Simulation summary

GGA-PBEsol run on MgAg3, thin film exposing the (0001) face, film thickness ~7 Å finished: calculated band gap Eg = 0.00 eV